Computed values

[HSE06] potassium yttrium copper selenide KY2CuSe4 in Cmcm: energy of formation = -1.74 eV/atom
[r²SCAN+D3] ZrNI in P4/nmm: volume = 22.0 Å³/atom
[HSE06] sodium lithium tungsten oxide NaLiWO4 in I2_12_12_1: computed least direct gap = 6.44 eV
[HSE06] MgSnO3 in R3c: volume = 11.1 Å³/atom
[r2SCAN] rubidium cobalt nickel arsenide RbCo2Ni2As2 in R-3m: energy of formation = -0.23 eV/atom
[PBE] Ti2B2C in R-3m: density = 4.66 g/cm³, energy above competing phases = 7 meV/atom, cohesive energy = 7.15 eV/atom, states at Fermi level = 0.12 per eV per atom
[r2SCAN] cesium calcium titanium fluoride Cs2CaTiF6 in Fm-3m: net moment = 0.20 μB/atom
[PBE] Ta-Ni-Sn compound TaNiSn in F-43m: volume = 18.0 Å³/atom
[r2SCAN] CrSiP2N6 in C2/c: energy of formation = -0.63 eV/atom
[r2SCAN] Sc3Ni4Ge4 in Immm: net moment = 0.00 μB/atom
[r²SCAN+D4] LuOF in R-3m: energy of formation = -4.18 eV/atom
[r²SCAN+rVV10] RbAl(SO4)2 in P-3: energy of formation = -2.11 eV/atom